Simulation summary

LuS2 (No. 14) by vdW-DF3-opt2 => density 7.06 g/cm³, energy above competing phases -1 meV/atom
BeGaNS (No. 29) by r2SCAN => lattice thermal conductivity in its best direction at 300 K by the Boltzmann equation in r2SCAN 55.75 W/(m K)
Fe6GeTe6S2 (No. 21) by r2SCAN (remark: the magnetic order is undecided) => net magnetic moment 0.00 μB per atom
Y3Ta3NiOsIr4Sb6 (No. 25), (010) facet, non-spin-polarized by r2SCAN (remark: may be polar) => surface energy 1.36 J/m²
TiFeIrAl (No. 216), (210) facet, non-spin-polarized by r2SCAN => surface energy 3.22 J/m²
HgGeSe3 (No. 17) by r2SCAN+rVV10 => volume 27.8 Å³ per atom
polonium(IV) oxide (No. 205) by r2SCAN => net magnetic moment 0.00 μB per atom
W2Si3O12 (No. 60) by an optimally tuned hybrid (PBE-based) => tuned share of exact exchange at short range 29.8 %, spread of the Wannier function that it's tuned on 0.95 Å²
NaCoPdO4 (No. 74), (001) facet, non-spin-polarized by r2SCAN (remark: may be polar) => surface energy 1.29 J/m²
LiNbO2 (R3m) by r2SCAN => formation energy -2.58 eV per atom
rocksalt magnesium monoxide by an optimally tuned hybrid => calculated band gap 8.28 eV [observed: band gap 7.8 eV (magnesia)]
SnSb2 (No. 164) by r2SCAN+rVV10 => spin polarisation of the current, negative for the minority spin 0.00 %, root-mean-square Fermi velocity 14.99 10⁵ m/s, lowest plasma frequency of any direction 9.89 eV, resistivity times mean free path 7.6 10⁻¹⁶ Ω m², resistivity times mean free path, along the best axis 7.5 10⁻¹⁶ Ω m², resistivity times mean free path, along the worst axis 7.7 10⁻¹⁶ Ω m²
MoO(SO4) (No. 11), temperature: 300 by Boltzmann equation in the hybrid HSE06 => mean width of the phonons, as a share of their frequency, in HSE06 at 300 K 4.5 %, share of the lattice thermal conductivity that is tunnelling between modes at 300 K by the Boltzmann equation in HSE06 15.32 %
Li4CuZnGe2 (No. 115), (112) facet by r2SCAN+rVV10 => surface energy 1.06 J/m²
ScBe2B (No. 63) by r2SCAN => shear modulus 108 GPa, Young's modulus 253 GPa
Nd5Bi3 (No. 193), (10-10) facet by r2SCAN+rVV10 => surface energy 0.98 J/m²
MgSb2Se2S2 (No. 62) by r2SCAN => net magnetic moment 0.00 μB per atom
Hg3Cd5As4Br4 (P2/m) by r2SCAN+rVV10 => formation energy -0.43 eV per atom
Co2Ge3Te3 (No. 148) by r2SCAN+rVV10 => shear modulus 70 GPa, Young's modulus 169 GPa
BaCu14O8 (P3121) by r2SCAN+U => formation energy -0.76 eV per atom
HfTa2Sb (No. 63) by r2SCAN+rVV10 => bulk modulus 168 GPa
ZnAl3ON3 (No. 156), temperature: 300, grain: 20 by Boltzmann equation in PET-MAD, on a structure that the potential relaxed and DFT didn't => mean lattice thermal conductivity at 300 K by the Boltzmann equation in a learned potential 64.89 W/(m K), lattice thermal conductivity in its best direction at 300 K by the Boltzmann equation in a learned potential 81.27 W/(m K), lattice thermal conductivity in its worst direction at 300 K by the Boltzmann equation in a learned potential 32.14 W/(m K), ratio of the best direction's lattice thermal conductivity to the worst's at 300 K by the Boltzmann equation in a learned potential 2.53, mean lattice thermal conductivity with one isotope of each element at 300 K by the Boltzmann equation in a learned potential 67.16 W/(m K), mean width of the phonons, as a share of their frequency, at 300 K by the Boltzmann equation in a learned potential 0.50 %
Th2CdP2O2 (No. 115), temperature: 300 by r2SCAN => lattice thermal conductivity in its best direction at 300 K by the Boltzmann equation in r2SCAN 8.83 W/(m K), mean lattice thermal conductivity with one isotope of each element at 300 K by the Boltzmann equation in r2SCAN 7.33 W/(m K), share of the heat-carrying phonons' scattering that is by four-phonon collisions at 300 K by the Boltzmann equation in r2SCAN 4.6 %, free path beyond which half of the heat is carried at 300 K by the Boltzmann equation in r2SCAN 54.4 nm, lattice thermal conductivity along a at 300 K by the Boltzmann equation in r2SCAN 8.83 W/(m K), lattice thermal conductivity along b at 300 K by the Boltzmann equation in r2SCAN 8.83 W/(m K)
TaCo4Ga3 (No. 139) by Meep, on r2SCAN => contrast of the mask's dense lines 95.5 %, mask's difference in best focus between two pitches 5.4 nm
PbSn3Ge2Te6 (No. 156) by HSE06 => calculated band gap 0.63 eV
Ti3Nb2C3N2 (No. 164) by r2SCAN with the coupling to phonons => Sommerfeld coefficient γ in r2SCAN, with any correction for spin-orbit coupling 16.21 mJ/(mol K²)
Zn2BeSe3 (No. 36) by r2SCAN+rVV10 => shear modulus 36 GPa, Young's modulus 93 GPa
Zn3Sn2P4Te (I-4m2) by r2SCAN+rVV10 => density 4.87 g/cm³, energy above competing phases 12 meV/atom, cohesive energy 3.17 eV/atom
MnGe5Te6Se (No. 160) by r2SCAN => density 5.90 g/cm³, energy above competing phases 49 meV/atom
In16O17 (No. 38) by Boltzmann equation in r2SCAN => share of the lattice thermal conductivity that is tunnelling between modes at 300 K by the Boltzmann equation in r2SCAN 3.82 %, mean width of the phonons, as a share of their frequency, at 300 K by the Boltzmann equation in r2SCAN 1.89 %, mean lattice thermal conductivity at 300 K by the Boltzmann equation in r2SCAN 13.18 W/(m K)
lutetium oxide bromide (No. 166) by HSE06 => calculated band gap 5.06 eV
Na2B4O7 (I41cd) by r2SCAN => formation energy -2.53 eV per atom [observed: Na2B4O7 (phase not stated): formation enthalpy -3291.1 kJ/mol (298 K)]